SiH₃CH₃* dissociation to SiH₂CH₃* and H* on the Co/Si-terminated CoSi(100) surface at a preadsorbed Co coverage of 20.5 nm⁻², simulation cell of 1.17 nm² in the surface plane / harmonic transition-state theory on r2SCAN+rVV10//rev-vdW-DF2 (remark: the same calculation in rev-vdW-DF2 missed its lab check on clean surfaces' barriers; the energy of spin polarization is rev-vdW-DF2's; an adsorbed state may be short-lived; only an estimate, as no saddle converged; the slab's lower magnetic state isn't used; may be too fast, as any rise to the separated fragments isn't counted) / log10 of the backward rate constant in site⁻¹ s⁻¹ at 300 °C and unit coverages 7.1
amorphous multicomponent oxide with In, Ga and Zn cations in a mole ratio of 3:1:1, In atom (neighbours O at 2.07, 2.09, 2.10, 2.18, 2.20 and 2.55 Å; nearest metal In at 3.01 Å; 2.95 Å from the defect) at interstitial H (charge +1; as a hydroxyl; nearest metals In at 2.4 Å, Zn at 2.6 Å, In at 2.6 Å, In at 2.9 Å and Ga at 3.0 Å) / LAK ΔSCF on r2SCAN geometries (remark: not checked against measurements; a learned potential made the glass; without the cell's charged background, about 0.2 eV higher per unit of positive charge) / In 3d binding energy relative to the average for indium in the defect-free film -0.14 eV
SiO₂/4H-SiC(112̄0), Si atom (bonded to 2 O at 1.65 to 1.66 Å, 1 C at 1.89 Å and 1 Si at 2.33 Å; 1.6 Å from the defect's centre; 0.7 Å into the amorphous SiO2 from the interface) at an O vacancy (charge 0; 2.0 Å into the amorphous SiO2 from the interface) in a stack / HSE06 ΔSCF (remark: atoms' shifts narrowly missed their lab check; one small model of the interface; the frozen core made Si's shifts 12% too large in test molecules; includes this model's interface dipole) / Si 2p binding energy minus its average over interior sites of the 4H-SiC without the defect 0.84 eV
amorphous indium zinc oxide with an atomic In:Zn ratio of 5:1, O atom (bonded to 3 In; 2.97 Å from the defect) at an O vacancy (charge 0; the missing O was bonded to 3 In; nearest metals In at 1.7 Å, In at 1.8 Å, In at 2.1 Å, In at 3.5 Å and In at 3.8 Å) / r2SCAN (remark: not checked against measurements; a learned potential made the glass; it may ionize in a larger cell; with the core hole its sign may differ) / O 1s XPS binding energy shift (initial-state approximation) referenced to the mean of all O sites in the defect-free film -0.08 eV / initial-state chemical shift of the O 1s XPS binding energy from the same atom's defect-free value 0.02 eV
amorphous multicomponent oxide with In, Ga and Zn cations in a mole ratio of 2:1:3, In atom (bonded to 5 O at 2.09 to 2.25 Å), undefected host, quenched structure no. 6 / r2SCAN (remark: such values missed their lab check, which had only other elements; a learned potential made the glass) / ¹¹⁵In C_Q 121 MHz / quadrupolar asymmetry parameter η_Q 0.73
monoclinic HfO₂, C-S pair (CO–SO), charge +1, spin 1/2, on the O site with 3 Hf at a mean 2.08 Å and the O site with 3 Hf at a mean 2.08 Å, about C1 symmetry, nucleus: O with 3 Hf at 2.04 to 2.16 Å, 3.93 Å from the atom with the most spin / r2SCAN on HSE06 geometries (remark: in a test radical the isotropic part was over 25% off the all-electron value) / ¹⁷O hyperfine coupling (A_xx + A_yy + A_zz)/3 -6.98 MHz / anisotropic part b of the ¹⁷O hyperfine interaction (A∥ = a_iso + 2b) -3.56 MHz
dimerized Si(100)-(2×1) with one NH₂ at the same end of every dimer in the row and one H at the opposite end, etch step (*Si)2(*SiH)Si(NH2) + HBr(g) → (*Si)2(*SiH)SiBr + NH3(g) (HBr replacing NH2), periodic slab with a lateral area of 1.18 nm² / r2SCAN+rVV10 (remark: the saddle covers only a later part of the step) / vibrational zero-point correction to ΔE‡ with respect to the pre-reaction adsorption complex -0.04 eV / change in zero-point energy from the separated reactants to the transition state 0.16 eV
amorphous Al₂O₃/amorphous InGaZn₄O₇ heterostructure, O atom (bonded to 2 Al at 1.80 to 1.97 Å, 1 Ga at 1.89 Å and 1 Zn at 2.19 Å; 4.6 Å from the defect's centre; 0.4 Å into the amorphous Al2O3 from the interface) at an O vacancy (charge +2; 1.4 Å into the amorphous InGaZn4O7 from the interface) in a stack / r2SCAN ΔSCF on HSE06 geometries (remark: atoms' shifts narrowly missed their lab check; one small model of the interface) / ΔE_B(O 1s) referenced to the average line position inside the a-Al₂O₃ layer without the defect 1.39 eV
ordered Sc₀.₁₂₅Al₀.₈₇₅N (Cm), Er atom occupying a Sc lattice site (ErSc), chemically ordered alloy / r2SCAN / non-4f unpaired-electron count for net charge +1 1 / non-4f unpaired-electron count for net charge 0 0.0
2H-AlN, Hf-Mg pair (HfAl–MgAl), charge -1, spin 1/2, about Cs symmetry, nucleus: Al with 4 N at 1.87 to 1.90 Å, 5.27 Å from the atom with the most spin / DD-PBE0 on HSE06 geometries (remark: rough, as it's sensitive to the k-mesh; the isotropic part lacks core polarization) / a_iso(²⁷Al) 20.4 MHz / b(²⁷Al) = (A_∥ − A_iso)/2 0.99 MHz
CHNH adsorbed on Al-terminated Ni2Al3(10-11) / rev-vdW-DF2 (remark: this method missed its lab check) / energy of formation from CH₄(g), NH₃(g) and H₂(g) 0.12 eV
perovskite superlattice with CaTiO₃ and CaZrO₃ layered parallel to the (111) plane, alternating slabs of 1 and 1 cation planes, no applied stress, P21/c, pseudocubic basis (a ≤ b ≤ c) / PBEsol (remark: not checked against measurements) / a-axis length 3.892 Å / lattice constant b 3.904 Å / unit-cell dimension c 3.904 Å / formula-unit volume 59.30 Å3 / average bond angle at the anions bridging octahedra 149.0 degrees / maximum lattice angle deviation from 90° 1.6 degrees
Sn at the coincidence interface of W(001) with TiN(001), one solute atom per 0.80 nm², matched at 8:9 surface cells, rotated by 45°, TiN strained by -0.2% and -0.2% / RPBE (remark: not checked against measurements; an idealized interface, with no sites tried inside the TiN) / min E_seg vs. substitutional solute in bulk W (E_seg < 0: segregation favored) -1.80 eV
pristine GaN(101̄0), C atom (bonded to 3 H and C; C-C 1.53 Å; one of 3 alike) of intact adsorbed SiH3(NiPr2), adsorbed at an areal density of 1.01/nm² / PBEsol ΔSCF on r2SCAN+rVV10 geometries (remark: its lab check passed, but had no case like this; at best metastable, as a reacted form is lower) / C 1s core ionization energy (relative to the vacuum level of the surface with no adsorbate, calibrated using one experimental peak) 290.49 eV
hydrolysis of the Ge-H bond of GeH(SiH₃)₂-H (a cluster model of SiGe) by water assisted by NH₃ in aqueous solution, microsolvated by 3 additional H2O, c(etchant) = 1 mol/L, direct path without an adduct / ωB97M-V/C-PCM//B3LYP-D4 (remark: this method missed its lab check; ωB97M-V's barriers for Ge and SiGe are far above those from measured etch rates) / activation free energy at 25 °C (largest rise from the reactants or any earlier minimum) 150.6 kJ/mol / log10 of the pseudo-first-order Eyring rate constant per bond in s⁻¹ at 25 °C and 1 mol/L etchant -13.6
gas-phase ligand exchange between HfH₃F and SiH₄ to form HfH₄ and SiH₃F / PBE0-D3(BJ)//ωB97X-D3(BJ) (remark: not checked against measurements) / ΔH of reaction at 298 K 133.1 kJ/mol
amorphous multicomponent oxide with In, Ga and Zn cations in a mole ratio of 1:3:6, O atom (bonded to 1 Ga and 3 Zn; 3.96 Å from the defect) at an O vacancy (charge +2; the missing O was bonded to 1 In, 1 Ga and 2 Zn; nearest metals Ga at 2.2 Å, Zn at 2.2 Å, Zn at 2.3 Å, In at 2.5 Å and Zn at 2.9 Å) / r2SCAN (remark: such values missed their lab check; a learned potential made the glass) / ¹⁷O quadrupole coupling constant (C_Q) 3.24 MHz / quadrupolar asymmetry parameter η_Q 0.39
pristine (101) facet of anatase TiO₂, surface Ti atom (bonded to 5 O, and to F of the adsorbate; 0.7 Å below the adsorbate-free surface's top heavy atom; one of 2 alike) beside intact adsorbed SiF4, adsorbed at an areal density of 0.86/nm² / HSE06 ΔSCF on r2SCAN+rVV10 geometries (remark: its lab check passed, but had no case like this; its calibration, in a metal, may not carry over; at best metastable, as a reacted form is lower; less sure for a transition metal in a compound) / Ti 2p3/2 core ionization energy (relative to the vacuum level of the surface with no adsorbate, calibrated using one experimental peak) 463.72 eV
amorphous indium gallium oxide with an atomic In:Ga ratio of 3:1, O atom (bonded to 3 In at 2.09 to 2.14 Å), undefected host, quenched structure no. 6 / r2SCAN (remark: such values missed their lab check; a learned potential made the glass) / ¹⁷O quadrupole coupling constant (C_Q) 5.27 MHz / quadrupolar asymmetry parameter η_Q 0.38
a regular Si-Si bond near the interface of SiO2 on Si0.75Ge0.25(001) strained to Si, 1.6 Å into the Si0.75Ge0.25 from interface 1, total charge 0, reaction: Si-Si + H2S → Si-SH + H-Si / HISS + transition-state theory with a kT/h prefactor (remark: one path at one site in one model; an end point may not be fully relaxed; more than one step, with one saddle converged; the reactants have a lower arrangement; not checked against measurements) / log10(k_forward [s⁻¹]), ZPE included, at 125 °C -15.3 / log10(k_forward [s⁻¹]), ZPE included, at 400 °C -3.5
amorphous indium gallium oxide with an atomic In:Ga ratio of 1:2, Ga atom (bonded to 5 O; 3.70 Å from the defect) at an O vacancy holding one H (charge -1; as H on metal; the missing O was bonded to 1 In and 3 Ga; nearest metals Ga at 1.4 Å, Ga at 2.0 Å, Ga at 2.3 Å, In at 3.1 Å and Ga at 3.3 Å) / HSE06 on r2SCAN geometries (remark: such values missed their lab check; a learned potential made the glass; metals trap two of the electrons, and in HSE06 such forms are almost never as stable as charge +1) / gallium-71 quadrupolar coupling C_Q 16.5 MHz
surface reaction Si₂Cl₆* → SiCl₂SiCl₃* + Cl* over IrSi(011), Si-terminated, axes b < a < c, with a preadsorbed Si density of 7.6 per nm², simulation cell of 1.57 nm² in the surface plane / r2SCAN+rVV10//rev-vdW-DF2 (remark: the same calculation in rev-vdW-DF2 missed its lab check on clean surfaces' barriers; it binds differently on the clean surface) / ΔE_TS relative to the clean surface (gas-phase reference for both) -0.46 eV
GaSb (F4̄3m), Ga primary knock-on atom (PKA), PKA coordinated by 4 Sb, 144-atom supercell, 0 K, recoil direction [-1 -0.72 0.65], 11° from the direction to a bonded neighbor, impact parameter 0.5 Å with the Sb atom 2.6 Å ahead, single trajectory, PKA energy 15.7 eV / r2SCAN (remark: not checked against measurements; the pseudopotentials are a few % off in the closest collision) / excess potential energy ΔE_pot over the pristine lattice at the trajectory's highest-energy snapshot 12.80 eV
Hf (P6₃/mmc), Ni interstitial migration / PBEsol on r2SCAN geometries (remark: the same calculation in r2SCAN missed its lab check; a lower path may be missing) / highest transition-state energy, with the substitutional dopant as the zero of energy 1.07 eV